PBEsol run on Nb2TaC3 (010) in Immm, 4.4 Å thick layer finished: work function = 3.44 eV